Compound	Space group	System	Method	Remark	ZPE-uncorrected E_bind(Ar_i–vacancy) with attraction taken as positive [eV]	Trapping energy of interstitial argon at the vacancy (positive if trapping is favourable, including r2SCAN zero-point energy) [eV]
Ta2N	P-31m	Ar trapped at a vacancy of N, the lowest of the inequivalent N sites, Ar next to 4 Ta and 2 N, host Ta displaced off the lattice sites	RPBE on rescaled r2SCAN geometries	not checked against measurements; the lowest interstitial has a host atom off its site, which may take a high barrier to reach; in the undisturbed crystal it would dissolve less, bind to vacancies more strongly and perhaps move faster	1.15	1.15